DFT results

- Y4MgAuZn2 (R-3m), 197Au Mössbauer spectrum: r2SCAN nuclear quadrupole splitting of Au 1.43 mm/s, V_zz at the Au nucleus 13.5 ×10²¹ V/m², η_Q(Au) 0.00